We ran HSE06 on a Si monovacancy near the interface between Al₂O₃ and Si(001) (0.4 Å into the Si from interface 2, the lower (001) face of Si against Al2O3, at a site bonded to 2 O + 2 Si) (remark: one site in one model; the carrier is trapped on other atoms nearby; its rebonding leaves an atom further out short of a bond; this method missed its lab check) and found that its isotropic part of the 29Si hyperfine tensor at the atom with the largest spin, charge state +1 is -199.8 MHz.
We ran HSE06 on an O vacancy near the interface of SiO2 on Si0.75Ge0.25(110) strained to Si (0.3 Å into the amorphous SiO2 from interface 1, at a site bonded to 2 Si) (remark: one site in one model; this method missed its lab check) and found that its isotropic part of the 29Si hyperfine tensor at the atom with the largest spin, charge state -1 is -283.5 MHz.